{"formula": "a free-standing (111) film of 6 cation layers cut from monoclinic (P21/c) ZrO2", "case": "bare, doped with 2 Gd for Zr and 1 O vacancy per 49 Å² cell, dopants in the outermost cation layer", "xc": "PBEsol on r2SCAN+rVV10 geometries", "remark": "not checked against measurements", "solution energy (taking up bixbyite Gd2O3 and giving off monoclinic ZrO2) [eV per Gd]": -0.272, "change on doping in the vacuum-level step (face near the dopants minus far face) [eV]": -0.28}
{"formula": "AlN", "case": "Y_{Al}–Zr_{Al} center, charge 0, spin 1/2, about Cs symmetry, nucleus: Y with 5 N at 2.16 to 2.93 Å, part of the defect, 3.15 Å from the atom with the most spin", "xc": "DD-PBE0 on HSE06 geometries", "remark": "hardly checked against measurements for such a metal; the isotropic part lacks core polarization", "isotropic ⁸⁹Y hyperfine coupling a [MHz]": 2.13, "axial ⁸⁹Y hyperfine coupling b (A∥ = a + 2b) [MHz]": -2.46}
{"formula": "rupture of the Si–N linkage of Si(OH)3-NHSi(OH)3, a molecular model of silicon nitride, by HF together with HCl in aqueous medium", "case": "reactants plus 3 explicit H2O, preformed etchant complex conc. 1 M, associative mechanism", "xc": "ωB97M-V/C-PCM//B3LYP-D4", "remark": "this method missed its lab check", "Gibbs energy of the reactant complex relative to the separated reactants (25 °C) [kJ/mol]": 3.8, "Gibbs energy of the first transition state relative to the separated reactants (Si-F forms and H transfer, 25 °C) [kJ/mol]": 4.7, "Gibbs energy of the intermediate relative to the separated reactants (adduct, 25 °C) [kJ/mol]": -27.9, "Gibbs energy of the second transition state relative to the separated reactants (Si-N breaks, 25 °C) [kJ/mol]": -21.1, "Gibbs energy of the product complex relative to the separated reactants (25 °C) [kJ/mol]": -92.7}
{"formula": "reaction CH3OH* → CH3* + OH* on Mo(321) precovered with 1.8 acac per nm²", "case": "1.67 nm² cell, acac: acetylacetonate", "xc": "harmonic transition-state theory on r2SCAN+rVV10//rev-vdW-DF2", "remark": "the same calculation in rev-vdW-DF2 missed its lab check on clean surfaces' barriers; the layer has a lower arrangement that the search missed; the program warned about an electronic state", "log10 of the forward rate constant in s⁻¹ (200 °C)": 5.6, "log10 of the forward rate constant in s⁻¹ (300 °C)": 7.0, "log10 of the forward rate constant in s⁻¹ (400 °C)": 8.0, "log10 of the backward rate constant in s⁻¹ (300 °C, per site at unit coverages)": -15.4}
{"formula": "unpassivated Rh(111) surface", "case": "reaction CCTBA → CO* + C11H10Co2O5* (dissociative adsorption), 0.99 nm² simulation cell", "xc": "r2SCAN+rVV10", "remark": "this method missed its lab check on barriers; other bonds change too; r2SCAN+rVV10's magnetism here may be an artefact", "reverse barrier [eV]": 1.86}
{"formula": "amorphous oxide of In and Ga in the atomic ratio 3:1", "case": "O atom (bonded to 1 In and 2 Ga; 2.91 Å from the defect) at an O vacancy with one H 2.3 Å away (charge -1; as H on metal; the missing O was bonded to 4 In; the metals nearest to the vacant site are Ga at 1.6 Å, In at 2.2 Å, In at 2.3 Å, In at 2.6 Å and In at 3.7 Å)", "xc": "LAK on r2SCAN geometries", "remark": "such values missed their lab check; a learned potential made the glass; it may ionize in a larger cell; metals trap two of the electrons, and in HSE06 such forms are almost never as stable as charge +1", "quadrupole coupling C_Q of ¹⁷O [MHz]": 4.24}
{"formula": "α-cristobalite SiO2(101) with 4.9 single silanols per nm²", "case": "band of the antisymmetric N-C stretch of CH2 bonded to C and N (mixed with the rock of CH3 bonded to C; rock of CH2 bonded to C and N; one mode per cell) at the reacting site after the step O-SiMe3* + SiH2(NEt2)2 → O-SiH2(NEt2)* + SiMe3(NEt2) (earlier: SiMe3(NMe2) binds at O-H and loses NMe2 as HNMe2), 1.6 nm² cell", "xc": "r2SCAN+rVV10", "remark": "not checked against measurements; the product may have lower forms", "infrared intensity (per cell, field normal to the surface) [km/mol]": 19}
{"formula": "W-substituted R3m InGaZnO4 (Zn-site fraction 6.25%, dopant density 7.7×10²⁰ cm⁻³)", "case": "Ga, Zn in separate layers, ordered array of neutral dopants, undoped-host r2SCAN cell, site point group 3m, SOC off", "xc": "TASK on r2SCAN geometries", "remark": "not checked against measurements", "Fermi level above the conduction band edge (undoped host with as many electrons in rigid bands) [eV]": 1.326, "density of states at the Fermi level (undoped host with as many electrons in rigid bands) [per eV per cm³]": 2.2e+21}
{"formula": "(Zn, Ge)-codoped GaN in the rocksalt structure (12.5% and 12.5% of cation sites, respectively)", "case": "fully relaxed, single Ga36Zn6Ge6N48 SQS", "xc": "HSE06 on r2SCAN+rVV10 geometries", "remark": "the same calculation in r2SCAN+rVV10 missed its lab check", "energy relative to the wurtzite phase [meV per formula unit]": 874.8}
{"formula": "amorphous HfO2 with 6.7 OH per nm², then with OH replaced by Cl at 1.7 per nm²", "case": "recoil ejection of Cl from the surface, Cl atom 2.32 Å below the topmost atom, with 2 Cl-Hf bonds to the surface, recoil along the outward surface normal, 1.19 nm² cell, 0 K", "xc": "r2SCAN", "remark": "not checked against measurements; a learned potential made the glass", "frozen-atom removal energy (to take neutral Cl far away with every atom frozen) [eV]": 5.76}
{"formula": "fluorinated monoclinic ZrO2(001) with a bridging F coverage of 7.5 per nm², in which 5.6 O per nm² have been replaced by 2 F each", "case": "reaction O(surface) + 2 HF(g) → 2 F(surface) + H2O(g), in-plane supercell area: 1.07 nm2", "xc": "HSE06//r2SCAN+rVV10", "remark": "not checked against measurements", "mean reaction energy (from zero up to this coverage) [eV]": -1.22, "mean reaction energy (from 3.7 per nm² up to this coverage) [eV]": -0.69}
{"formula": "single adatom of Co on Ta(110) with one quarter of its top-layer sites taken by Ni", "xc": "PBEsol", "remark": "functionals disagree on its spin; the added element's arrangement is assumed", "distance to the nearest Ta atom (at the easiest hop's saddle) [Å]": 2.29, "height above the clean surface's outermost atom (at the easiest hop's saddle) [Å]": 1.73, "Bader charge (at the easiest hop's saddle) [e]": -0.50, "magnitude of its Hirshfeld spin moment (at the easiest hop's saddle) [μB]": 0.79}
{"formula": "amorphous In-Ga-Zn oxide (In:Ga:Zn = 1:2:1)", "case": "O atom (bonded to 2 In, 1 Ga and 1 Zn; 3.78 Å from the defect) at interstitial H (charge -1; as a hydroxyl; nearest metals Ga at 2.5 Å, Ga at 2.5 Å, Ga at 2.8 Å, In at 2.8 Å and In at 3.0 Å)", "xc": "LAK on r2SCAN geometries", "remark": "such values missed their lab check; a learned potential made the glass; it may ionize in a larger cell; metals trap two of the electrons, and in HSE06 such forms are almost never as stable as charge +1; includes a lasting rearrangement of the glass", "quadrupole coupling C_Q of ¹⁷O [MHz]": -2.06}
{"formula": "Ti2AlC", "sg": "P63/mmc", "case": "MAX-phase structure under uniaxial tensile stress along [0001], lateral and shear stresses relaxed to zero", "xc": "RPBE", "true tensile stress (at 1% tensile strain) [GPa]": 2.39, "true tensile stress (at 2.5% tensile strain) [GPa]": 5.79, "true tensile stress (at 5% tensile strain) [GPa]": 10.8, "true tensile stress (at 7.5% tensile strain) [GPa]": 14.9, "true tensile stress (at 10% tensile strain) [GPa]": 18.1, "true tensile stress (at 12.5% tensile strain) [GPa]": 20.4}
{"formula": "InAlP2 (space group P-4m2) with 12.5% of the In atoms replaced by Cd (1.4×10²¹ cm⁻³)", "case": "atomically ordered alloy, neutral dopants on a regular lattice, r2SCAN cell of the dopant-free crystal, SOC off", "xc": "HSE06 on r2SCAN geometries", "remark": "this method missed its lab check", "optical effective mass (undoped host with as many holes in rigid bands) [m_e]": 0.667, "unscreened plasma energy (undoped host with as many holes in rigid bands) [eV]": 1.68}
{"formula": "bare NiAl(110)", "case": "ordered monolayer of the thiol C11H24S (R-SH → RS* + ½ H2, R = undecyl), 4.33 molecules per nm², 1 per cell", "xc": "r2SCAN+rVV10 on rev-vdW-DF2 geometries", "remark": "this kind of calculation missed its lab check; such changes were mostly too negative", "change in work function on coating [eV]": -1.35}
{"formula": "GaAs", "sg": "F-43m", "case": "ordered alloy with Sn on 1 of 8 Ga sites, neutral Ga7SnAs8 cell of symmetry F-43m, in tension along [111], other stresses relaxed", "xc": "HSE06 on r2SCAN geometries", "remark": "on a coarse k-mesh that may miss the band edges", "band gap (from the highest filled to the lowest empty level, so zero if the guest adds carriers, at r2SCAN's highest stress) [eV]": 0.00}
{"formula": "O vacancy near the interface of monoclinic ZrO2(001) on amorphous SiO2", "case": "0.2 Å into the monoclinic ZrO2 from interface 1, total charge 0, reaction: the O vacancy + H2 → 2 H on its cations", "xc": "r2SCAN", "remark": "one path at one site in one model; not checked against measurements", "energy of the initial state relative to the neutral site alone and H2 in the gas [eV]": -0.03, "energy of the transition state relative to the neutral site alone and H2 in the gas [eV]": 0.60, "energy of the final state relative to the neutral site alone and H2 in the gas [eV]": -1.00}
{"formula": "wurtzite ZnO", "sg": "P63mc", "case": "Te on O's site, net spin 0 μB at charge +2 and 1 μB at charge +1", "xc": "DD-r2SCAN + one-dimensional multiphonon theory with HSE06 coupling", "remark": "a lower electronic state was found; one vibration describes it poorly; from an extrapolated curve; other routes probably dominate; such values missed their lab check badly, and real capture can be far faster", "direct multiphonon capture cross-section at 300 K (electron capture at charge +2) [cm²]": 6e-16}
{"formula": "rhombohedral AlF3", "case": "point defect Mo_{Al}", "xc": "r2SCAN", "remark": "the spin is unsure", "local moment on the Mo atom (charge -2, in its PAW sphere) [μB]": 2.67}
{"formula": "V2AlC", "sg": "P63/mmc", "case": "point defect Ag_{C}", "xc": "PBEsol on r2SCAN geometries", "remark": "not checked against measurements", "solution energy (against bulk Ag and diamond) [eV]": 7.94}
{"formula": "GaP", "case": "Si_{Ga}–Si_{Ga} center, charge 0, atom: Si with 3 P at 2.25 to 2.26 Å and 1 Si at 2.54 Å, part of the defect", "xc": "r2SCAN ΔSCF", "remark": "such values missed their lab check; one k-point can split like atoms by about 0.3 eV; the frozen core may make Si's shifts 10 to 20% too large", "core-level Si 2p binding-energy shift (relative to Si on Ga's site at charge +1) [eV]": -1.38, "initial-state part of the Si 2p shift (relative to Si on Ga's site at charge +1) [eV]": -1.20, "final-state (screening) part of the Si 2p shift (relative to Si on Ga's site at charge +1) [eV]": -0.18}
{"formula": "GaN", "case": "In_{Ga}–Mn_{Ga} center, charge 0, spin 2, about Cs symmetry, nucleus: Ga with 4 N at 1.92 to 1.96 Å, 3.22 Å from the atom with the most spin, mean of 2 alike", "xc": "HSE06", "remark": "the isotropic part lacks core polarization", "isotropic ⁶⁹Ga hyperfine coupling a [MHz]": 14.4, "axial ⁶⁹Ga hyperfine coupling b (A∥ = a + 2b) [MHz]": 1.01}
{"formula": "polar orthorhombic (Pca21) HfO2 with Sc on 6.25% of the cation sites and P on 6.25% of the cation sites", "case": "stress-free, one quasi-random Hf28Sc2P2O64 cell", "xc": "PBEsol", "remark": "not checked against measurements; uncertain, as one strain is very soft", "Hill bulk modulus [GPa]": 179, "Hill shear modulus [GPa]": 79}
{"formula": "uncovered (110) face of tungsten", "case": "surface W atom (bonded to 10 W, and to 2 C of the adsorbate; 0.2 Å above the adsorbate-free surface's top heavy atom; one of 2 alike) beside intact adsorbed MgCp2, coverage 0.88 × 10¹⁴ cm⁻²", "xc": "r2SCAN ΔSCF on r2SCAN+rVV10 geometries", "remark": "its lab check passed, but had no case like this; partly dissociated, with a bond stretched by over 18%", "core-level W 4f7/2 binding energy (from the Fermi level, calibrated to one measured line) [eV]": 31.32, "core-level W 4f7/2 binding-energy shift (relative to the substrate's own line) [eV]": -0.07, "initial-state part of the W 4f7/2 shift (relative to the substrate's own line) [eV]": 0.08, "final-state (screening) part of the W 4f7/2 shift (relative to the substrate's own line) [eV]": -0.15}
{"formula": "rhombohedral YOF", "case": "point defect Br_{F}, chemical potentials referenced to the elemental phases", "xc": "r2SCAN with HSE06 band edges", "remark": "not checked against measurements", "formation energy with Fermi level in mid gap [eV]": 6.16, "most stable charge with Fermi level in mid gap [e]": 0.00}
{"formula": "GaAlSb2", "sg": "P-4m2", "case": "interstitial W, an ordered alloy", "xc": "r2SCAN+rVV10 with HSE06 band edges", "remark": "a lower state may be missing", "zero phonon line (electron capture at charge +1) [eV]": 0.58, "relaxation energy (electron capture at charge +1) [eV]": 0.08, "emission width at 300 K (electron capture at charge +1) [eV]": 0.15}
{"formula": "orthorhombic (Pca2_1) Hf0.5Zr0.5O2(001) ferroelectric capacitor with Ti-terminated TiN(111) electrodes at zero bias", "case": "8-cation-layer ordered-alloy film, NaCl-type TiN coherently strained to it, single domain, atomically abrupt interfaces, cubic fluorite as the polarization reference", "xc": "spin-polarized r2SCAN+rVV10 on geometries relaxed without spin", "remark": "the same calculation in HSE06 missed its lab check; the film became distorted at an interface", "electron barrier (interface that the polarization points toward) [eV]": 0.39}
{"formula": "C diffusion along the Σ13 (320)[001] symmetric tilt grain boundary in fcc Cu", "xc": "PBEsol", "remark": "the same calculation in r2SCAN missed its lab check", "energy of the substitutional C above the most stable state of C there [eV]": 0.10, "energy of the interstitial C above the most stable state of C there [eV]": 0.00}
{"formula": "amorphous GeSe with one added Mo atom", "case": "in the +1 charge state, mean over the most stable site of each cell", "xc": "r2SCAN", "remark": "a learned potential made the glass", "Bader charge of Mo [e]": 0.90, "net spin moment [μB]": 1}
{"formula": "gas-phase dissociative ionization e⁻ + PMe2(OtBu) → PMe2 + OtBu⁺ (rearranged) + 2 e⁻", "xc": "CCSD(T)//ωB97X-D3(BJ)", "remark": "not checked against measurements", "thermochemical threshold energy at 0 K [eV]": 9.66}
{"formula": "HF2⁻-induced splitting of TaO(OH)2-OTaO(OH)2 (Ta2O5 model cluster) at its Ta–O bond under aqueous conditions", "case": "6 additional explicit H₂O, etchant at 1 mol L⁻¹, path starting with binding of the new group at the metal center", "xc": "r2SCAN-D4/SMD//B3LYP-D4", "remark": "this method missed its lab check; includes the metal's uptake of water; the metal may hold too few waters; forms with a further bridge, which can be much lower, were left out", "Gibbs energy of the third intermediate relative to the separated reactants (with the bond whole and a new group other than water on the metal, 25 °C) [kJ/mol]": -128.1, "Gibbs energy of the product complex relative to the separated reactants (25 °C) [kJ/mol]": -133.1}